Computed values

## Im-3m K(111) on Pmn21 Cu3PSe4(010)
r2SCAN+rVV10 with HSE06 band edges results
remark: this method failed a lab check: a barrier's change between two metals on one substrate
electron barrier: 0.154 eV
hole barrier: 0.918 eV

## cubic TlBr(110) deposited on tetragonal CuGaSe2(101), coincidence cell 2
r2SCAN+rVV10 with HSE06 band edges results
valence offset (film less substrate): -0.898 eV
conduction offset (film less substrate): -0.411 eV

## Fm-3m LaS(100) on Cmc21 Bi2SiO5(110)
r2SCAN+rVV10 results
shortest distance across: 2.23 Å
interface dipole: -0.0357 eV

## CsCl-type NdCd(110) on a trigonal HfSe2(0001) substrate
r2SCAN+rVV10 with HSE06 band edges results
remark: this method failed a lab check: a barrier's change between two metals on one substrate; 4f levels left out
electron barrier: 0.151 eV
hole barrier: 0.848 eV

## ML WSi2N4 supported on Cu(110)
r2SCAN+rVV10 with HSE06 band edges results
remark: this method failed a lab check: a barrier's change between two contacts, against spectra
electron barrier: 0.442 eV
hole barrier: 2.25 eV

## ML HfS2 supported on Ag(111)
r2SCAN+rVV10 results
unrelaxed work of separation: 0.740 J/m²
spacing: 2.56 Å
work function of the contact: 4.47 eV
change of vacuum level on adding the sheet: 0.554 eV

## Cmc21 HfGeTe4(010) on P63/m Si3N4(10-10)
r2SCAN+rVV10 results
work of separation: 0.526 J/m²
shortest distance across: 2.07 Å
interface dipole: -0.618 eV

## cubic NaCl(100)/palmierite-type Ba3P2O8(0001) interface
r2SCAN+rVV10 results
work of separation: 0.275 J/m²
shortest distance across: 2.57 Å
interface dipole: 1.16 eV

## Pmmm KAuO2(011) on P21/m HfSe3(001)
r2SCAN+rVV10 with HSE06 band edges results
valence offset (film less substrate): -0.599 eV
conduction offset (film less substrate): 1.47 eV

## orthorhombic AlGaN2(010) [wurtzite (10-10)] deposited on CaFe2O4-type SrIn2O4(101), coincidence cell 2
r2SCAN+rVV10 with HSE06 band edges results
valence offset (film less substrate): 1.51 eV
conduction offset (film less substrate): 2.41 eV

## cubic LaTe(100) on a hexagonal MoSe2(0001) substrate
r2SCAN+rVV10 with HSE06 band edges results
remark: this method failed a lab check: a barrier's change between two metals on one substrate
electron barrier: 0.423 eV
hole barrier: 0.978 eV

## TiSi2(111) [Fddd]/fcc Cu(110) interface, coincidence cell 4
r2SCAN+rVV10 results
work of separation: 2.80 J/m²
shortest distance across: 2.22 Å
contact potential: 0.0390 eV